Calculated properties

compound & space group & case & functional & remark & formation energy [eV] \\
\hline
Sr$_2$IrPt$_3$Ge$_4$ & P$\bar{4}$m2 & neutral Ge self-interstitial ($\mathrm{Ge_{i}}$), 30-atom supercell, elemental reference states & optPBE-vdW & doubtful: it includes the strain energy of another functional's geometry & 3.4 \\
Hf$_3$PtS$_8$ & - & neutral S vacancy defect (VS) (site 4 of 4) in a sheet, 36-atom supercell, elemental reference states & DFT (LDA) & doubtful: it includes the strain energy of another functional's geometry & 2.3 \\
Mg6TiO8 & Fm-3m & neutral Ti interstitial, 30-atom cell, from the pure elements & hybrid DFT (HSE06) & doubtful: it includes the strain energy of another functional's geometry & 0.1 \\
ordered ZnSe$_{0.125}$Te$_{0.875}$ & Cm & neutral Zn self-interstitial ($\mathrm{Zn_{i}}$), 32-atom supercell, elemental reference states & DFT (LDA) & doubtful: it includes the strain energy of another functional's geometry & 1.7 \\
Ba$_2$YPdO$_6$ & Fm$\bar{3}$m & neutral Ba self-interstitial ($\mathrm{Ba_{i}}$), 40-atom supercell, elemental reference states & PET-OMat-S (machine-learned potential) & - & 3.4 \\
In$_3$Ga$_3$PSb$_5$ & Cm & neutral P antisite on the Sb site (PSb) (site 4 of 5), 36-atom supercell, elemental reference states & DFT (LDA) & doubtful: it includes the strain energy of another functional's geometry & -0.1 \\
Ir3PtGe4 & Pm & neutral Pt vacancy, 32-atom cell, from the pure elements & BLYP & doubtful: it includes the strain energy of another functional's geometry & 0.3 \\
ordered Sn$_{0.1}$Si$_{0.9}$ & I$\bar{4}$ & neutral Si self-interstitial ($\mathrm{Si_{i}}$), tin-rich, 30 atoms/cell & TPSS & doubtful: it includes the strain energy of another functional's geometry & 3.5 \\
LiTl$_2$SbCl$_6$ & C2/m & neutral Tl vacancy defect (VTl), 30-atom supercell, elemental reference states & hybrid DFT (HSE06) & - & 2.3 \\
AgTlRhF6 & P312 & neutral Cu interstitial, 27-atom cell, from the pure elements & DFT (PBEsol) & - & -0.2 \\
TiTa2NbC4 & P4/mmm & neutral Nb-on-Ta antisite, 32-atom cell, from the pure elements & r2SCAN+SOC & - & 0.1 \\
CaMn$_4$Al$_8$ & I4/mmm & neutral Al antisite on the Mn site (AlMn), 26-atom supercell, elemental reference states & DFT (r2SCAN) & not the ground state; doubtful: it includes the strain energy of another functional's geometry & -0.3 \\
CaCdPH & P6$_3$mc & neutral P vacancy defect (VP), 32-atom supercell, elemental reference states & PET-OMat-S (machine-learned potential) & - & 2.0 \\
Y$_2$Ni$_4$CuAs$_3$ & P$\bar{4}$m2 & neutral As vacancy defect (VAs) (4-fold site), 30-atom supercell, elemental reference states & r2SCAN+rVV10 & - & 3.8 \\
W$_5$Mo$_7$ & P2/m & neutral W vacancy defect (VW) (site 3 of 4), tungsten-rich, 24 atoms/cell & MACE-MPA-0 (machine-learned potential) & - & 3.2 \\
In$_2$Al$_4$P$_5$Sb & Cm & neutral P antisite on the Al site (PAl) (site 4 of 4), 36-atom supercell, elemental reference states & MACE-MPA-0+D3(BJ) (machine-learned potential) & - & 2.5 \\
Sc$_3$HfAl$_8$ & Cm & neutral Hf antisite on the Al site (HfAl) (site 2 of 4), 36-atom supercell, elemental reference states & SevenNet-0 (machine-learned potential) & - & 0.9 \\
Al$_2$BAs$_3$ & Imm2 & neutral As vacancy defect (VAs) (next to 1 B), 30-atom supercell, elemental reference states & DFT (PBEsol) & - & 3.1 \\
Rb$_2$OsF$_2$Cl$_4$ & C2/m & neutral F self-interstitial ($\mathrm{F_{i}}$), 36-atom supercell, elemental reference states & DFT (PBEsol) & - & -1.0 \\
VNi$_6$In & P4/mmm & neutral In antisite on the Ni site ($\mathrm{In_{Ni}}$) (next to 8 Ni and 4 V), 32-atom supercell, elemental reference states & DFT (PBEsol) & - & 1.7 \\
Sr$_4$Zn & Pm$\bar{3}$m & neutral Sr vacancy defect (VSr) (12-fold site), strontium-rich, 35 atoms/cell & DFT (PBEsol) & - & 0.7 \\
LaNi6Si4 & P-6m2 & neutral Si vacancy (9-fold site), 33-atom cell, from the pure elements & hybrid DFT (HSE06) & doubtful: it includes the strain energy of another functional's geometry & 3.4 \\
C15 LuRh$_2$ & - & neutral Lu antisite on the Rh site (LuRh), lutetium-rich, 24 atoms/cell & SevenNet-0 (machine-learned potential) & - & -0.8 \\
Hf2RhAl3 & R-3m & neutral Rh-on-Hf antisite, 24-atom cell, from the pure elements & DFT (r2SCAN) & - & -0.2 \\